Formula	Symmetry	System	Method	Remark	Change in relaxed work of separation per W atom (bulk-to-surface segregation energy, negative if embrittling) [eV]	Relative change in relaxed W_sep vs. the pure crystal [%]	Relaxed work of separation W_sep (both surfaces combined) [J m-2]
MoSi2	I4/mmm, No. 139	(001) cleavage through a layer of substitutional W on Mo sites, C11b-type structure, W coverage 2.44 nm⁻² (1 per 4 in-plane primitive cells), neutral supercell, cut across a 1.33 Å interplanar gap, both faces Si-terminated	PBEsol on rescaled r2SCAN geometries	not checked against measurements	0.13	1.0	5.32